Computed values

| compound | symmetry | method | remark | formation energy [eV/atom] |
|---|---|---|---|---|
| orthorhombic GaSBr | Pmmn | DFT-LDA | - | -0.9 |
| Na2PbO2 | C2/c | revPBE | doubtful: it includes the strain energy of another functional's geometry | -1.1 |
| tetragonal SnZnO<sub>2</sub> | P4mm | r2SCAN+D3(BJ) | doubtful: it includes the strain energy of another functional's geometry | -1.2 |
| trigonal VNbS<sub>3</sub>Te | P3m1 | DFT-LDA | - | -1.0 |